Calculated properties

Ru(Me-amd)2(CO)2/B2H6 thermal ALD process for Ru on Ru(10-15), doses: 10 Pa for 2 s then 100 Pa for 10 s, with 5 s purges, Me-amd: N,N'-dimethylacetamidinate by a mean-field microkinetic model on r2SCAN+rVV10//rev-vdW-DF2 (worse than guessing on published processes) (remark: this model missed its lab check; every site acts as a step edge in the model; the precursor already loosens a ligand as it lands; the model has no sink for the precursor's carbon, so any that stays limits growth; saturation is unsure, as dense layers rebuild the surface; no growth of Ru, with solid B favoured; that may be false, as this functional puts deposition too far uphill) -> net growth per cycle (GPC) of Ru at 400 °C 0.00 atoms/nm²